Simulation summary

We ran r2SCAN on the (010) surface of γ-dicalcium germanate (outermost layer a half-occupied layer of Ca, subsurface O, from the bulk band edges) and found that its ionization potential is 5.91 eV.
When the La_i defect in La3YO6 [R-3] is calculated with r2SCAN with HSE06 band edges (remark: further charges may be stable), the unpaired electrons (charge +3) is 0.00 and the unpaired electrons (charge +2) is 1.
We ran r2SCAN+rVV10 with HSE06 band edges on the V_Zn defect in Hg2ZnTe3 [Cc] and found that its transition level above valence band (0/-1) is 0.01 eV, its transition level below conduction band (0/-1) is 0.65 eV, its transition level above valence band (-1/-2) is 0.06 eV and its transition level below conduction band (-1/-2) is 0.60 eV.
We ran r2SCAN on the (0001) surface of AlB2-type holmium diboride (outermost layer a half-occupied layer of Ho, subsurface 2 B) and found that its surface energy is 2.90 J/m2.
We ran PBE0 on a Ta_Hf-S_O pair in monoclinic hafnium(IV) oxide (remark: some electrons of S_O–Ta_Hf(-2) may be the host's own; a level of S_O–Ta_Hf may be missing) and found that its binding energy (positive if they attract) (S_O(-1) + Ta_Hf(-1) → S_O–Ta_Hf(-2)) is 0.63 eV.
We ran r2SCAN on the (11-20) surface of Rh6Sn5B2 [P-62m] (outermost layer a half-occupied layer of Sn, subsurface Sn2B2) and found that its work function is 4.62 eV.
We ran r2SCAN with HSE06 band edges on the V_Hf defect in LaCuHf2N4 [Cmcm] and found that its emission width at 300 K (hole capture at charge -3) is 0.27 eV.
When Au at infinite dilution in La3In4Ge [I4/mcm] is calculated with r2SCAN (remark: it replaces Ge; with a chemical potential of -0.89 eV for the replaced atom), the heat of solution from its element is -1.05 eV.
When the (100) surface of Fe5CoGe6 [P2/m] (outermost layer a half-occupied layer of Fe, subsurface FeGe3) is calculated with r2SCAN, the tensile surface stress averaged over directions is 1.2 N/m.
When the (100) surface of Y6P2TeSe3 [C2/m] (outermost layer Se, subsurface P and, on the other side, outermost layer Y, subsurface TeSe) is calculated with r2SCAN, the mean surface energy is 0.54 J/m² and the mean tensile surface stress averaged over directions is 1.7 N/m.
We ran r2SCAN+rVV10 on the (001) surface of Sc3Te4 [C2/m] (outermost layer Te, subsurface Sc) and found that its work function is 4.42 eV.
When a chemically disordered alloy of SrBaTi6O13 [C2/m] is calculated with r2SCAN+U, the mixing energy is 1.0 meV/atom, the interaction parameter is 0.043 eV per shared site, the net spin moment is 0.00 μB/atom, the density is 4.51 g/cm³ and the volume above Vegard's law is 0.0 %.
When InF [Pbcm] is calculated with r2SCAN+rVV10, the volume is 18.8 Å³/atom.
We ran r2SCAN with HSE06 band edges on O vacancy in MgZn7O8 [Cm] (site 2a at 0.28 0 0.67, in the growth that favours it most) (remark: further charges may be stable) and found that its formation energy with Fermi level at valence band top (charge +2) is -2.49 eV, its formation energy with Fermi level at valence band top (charge +1) is -0.59 eV and its formation energy with Fermi level at valence band top (charge 0) is 0.81 eV.
When the V_Zn defect in ZnAlON [Pmc21] is calculated with HSE06, the transition level above valence band (0/-1) is 1.51 eV, the transition level below conduction band (0/-1) is 1.93 eV, the transition level above valence band (-1/-2) is 2.13 eV and the transition level below conduction band (-1/-2) is 1.31 eV.
We ran HSE06 on a chemically disordered alloy of Sr2V0.25Ti0.75O4 [I4/mmm] and found that its computed band gap is 2.73 eV.
We ran r2SCAN with HSE06 band edges on the V_O defect in Ba4Zr3O10 [I4/mmm] (Wyckoff site 4e at 0, 0, 0.07, growth conditions giving the lowest defect formation energy) (remark: further charges may be stable) and found that its formation energy with Fermi level in mid gap is -1.92 eV.
When a Se_S-Cl_S pair in 2H-moly disulfide is calculated with HSE06 (remark: Cl_S–Se_S(0) has its parts in two layers), the net spin moment (charge 0) is 1 μB.
When Ta at infinite dilution in alpha-elemental bismuth is calculated with r2SCAN+rVV10 (remark: it replaces Bi), the heat of solution from its element is 3.05 eV, the heat of solution at saturation is 3.05 eV and the change of volume is -19.7 Å³ per solute atom.
When the (11-20) surface of NaTb(SO4)2·H2O [P3121] (ending in 3 O over O2H2, from the bulk band edges) is calculated with HSE06 (remark: 4f levels left out), the electron affinity is 1.25 eV.
When the V_S defect in Bi2O2S (bismuth oxysulphide) [Pnnm] (in the growth environment that most promotes this defect) is calculated with r2SCAN with HSE06 band edges (remark: further charges may be stable), the formation energy with Fermi level in mid gap is -0.40 eV.
We ran r2SCAN with HSE06 band edges on the F_O defect in BaGe4O9 (barium tetragermanate) [P321] (6g position, fractional coordinates 0.11, 0.79, 0.69, growth environment where the defect forms most readily) and found that its formation energy with Fermi level in mid gap is 0.34 eV.
When the F_Se defect in ordered CdSe0.5S0.5 [P3m1] is calculated with r2SCAN+rVV10 with HSE06 band edges, the transition level above valence band (+1/-1) is 1.58 eV and the transition level below conduction band (+1/-1) is 0.15 eV.
We ran r2SCAN with HSE06 band edges on the K_Ba defect in Ba3Te2O9 [P63/mmc] (Wyckoff position 4f (1/3, 2/3, 0.56), most favorable growth conditions for the defect) (remark: further charges may be stable) and found that its formation energy with Fermi level at valence band top (charge 0) is 1.79 eV and its formation energy with Fermi level at valence band top (charge -1) is 2.65 eV.
When a dilute Sb solute in TbAgPb [P63mc] is calculated with r2SCAN (remark: it replaces Pb), the heat of solution at saturation is 0.70 eV and the change of volume is -2.8 Å³ per solute atom.
We ran r2SCAN on the (001) surface of SrCa3Cu [P21/m] (ending in Sr over Ca) and found that its work function is 2.63 eV.
When Si migration by the vacancy mechanism in Nb [Im-3m] (bcc, on Nb's site, paired with a vacancy of Nb) is calculated with r2SCAN, the migration barrier (in all three dimensions) is 0.98 eV, the top of the highest hop in which the guest moves is 0.98 eV, the activation energy of diffusion is 3.27 eV, the vacancy formation energy is 2.82 eV and the solute-vacancy binding energy (positive if they attract) is 0.53 eV.
We ran r2SCAN on the (001) surface of Sr3Fe2O8 [C2/m] (outermost layer Sr, subsurface 2 O, from the bulk band edges) and found that its ionization potential is 3.12 eV.
When GaSnIBr4 [C2/m] is calculated with HSE06, the computed layer band gap is 3.39 eV.
When the (110) surface of ZnGaAlTe4 [I-4] (outermost layer a half-occupied layer of GaTe2, subsurface Te) is calculated with r2SCAN+rVV10, the computed gap at face is 1.10 eV.
We ran r2SCAN on the (001) surface of Ba6Ge5N2 [Pmmn] (outermost layer 2 Ba, subsurface BaGe2) and found that its work function is 2.73 eV.
We ran r2SCAN on Br migration by the interstitial mechanism in SiGe [F-43m] (ordered zinc-blende, charge -1) and found that its migration barrier (in all three dimensions) is 1.33 eV.